* intermetallic La₂Ag₃AuAl₄ in P4̄m2, tetragonal: r²SCAN atomic volume 21.2 A^3/atom
* Tl5InI6 in C2/m: r2SCAN+rVV10 ⟨q_Bader⟩(Tl) 0.59 e, ⟨q_Bader⟩(In) 0.64 e, ⟨q_Bader⟩(I) -0.59 e
* Sc₄SiPSe₂ in P2/m, monoclinic: r²SCAN unscreened free-electron (Drude) plasma energy 3.72 eV, minimum unscreened plasma energy over polarizations 3.42 eV, lowest plasmon energy 17.68 eV, fraction of incident sunlight absorbed by an opaque specimen 60 %, visible light transmittance of a 10 nm film 39 %, width of the photon-energy range with hyperbolic dispersion 0.00 eV
* intermetallic LaMg₂Ag₄ in I4/mmm, tetragonal: r²SCAN shear modulus G 25.9 GPa, modulus of elasticity in tension 69.2 GPa, Poisson's ratio 0.34, mass density 7.05 g cm⁻³, bulk modulus of elasticity 69.7 GPa, Ranganathan–Ostoja-Starzewski anisotropy index 0.47
* B19 PtV: r²SCAN heat of formation -0.68 eV per atom
* intermetallic La₂YCu₉ in R3̄m, rhombohedral: r²SCAN shear modulus G 33.7 GPa, modulus of elasticity in tension 90.7 GPa, Poisson's ratio 0.34, mass density 7.95 g cm⁻³, bulk modulus of elasticity 97.1 GPa, Ranganathan–Ostoja-Starzewski anisotropy index 0.08
* calcium nickel platinum silicide Ca₂Ni₃PtSi₄ in P4̄m2, tetragonal: r²SCAN shear modulus G 57.0 GPa, modulus of elasticity in tension 148 GPa, Poisson's ratio 0.30, mass density 6.07 g cm⁻³, bulk modulus of elasticity 124 GPa, Ranganathan–Ostoja-Starzewski anisotropy index 0.83
* intermetallic Sc₅Rh₆Sn in Cmmm, orthorhombic: r²SCAN DOS at E_F with SOC 0.41 per eV per atom
* sodium thorium tin selenide Na₂ThSnSe₄ in P2/m, monoclinic: HSE calculated direct band gap 1.73 eV, calculated E_gap with SO coupling 1.53 eV, calculated smallest direct gap including spin–orbit coupling (SOC) 1.72 eV
* intermetallic Sc₄Fe₂Ga₅ in P2/m, monoclinic: r²SCAN electron occupation of the 3d subshell per scandium atom 1.9, Sc 3d-band center vs. E_F (occupied states) -1.77 eV, electron occupation of the 3d subshell per iron atom 6.8, Fe 3d-band center vs. E_F (occupied states) -2.10 eV, electron occupation of the 4s subshell per gallium atom 1.2, Ga 4s-band center vs. E_F (occupied states) -6.38 eV
* γ-UNa₂F₆: r2SCAN+U magnetic moment per atom 0.00 μB per atom
* rubidium lead neptunium chloride RbPbNpCl₆ in P3̄1c, trigonal: r2SCAN+U average QTAIM atomic volume of Rb 30.2 Å3, average QTAIM atomic volume of Pb 24.7 Å3, average QTAIM atomic volume of Np 21.3 Å3, average QTAIM atomic volume of Cl 37.2 Å3